MgAg₁₄Sn in P4/mmm, tetragonal
functional: r2SCAN meta-GGA
real permittivity ε′ at 633 nm: -18
absorptive part ε_2 of the complex permittivity for 633 nm light: 6.0

Y₆Si₂TeS₃ in C2/m, monoclinic
functional: r2SCAN meta-GGA
lightness in the CIE L*a*b* color space: 63
CIELAB a*: 2
CIELAB yellow-blue coordinate b*: 1
chroma C*: 2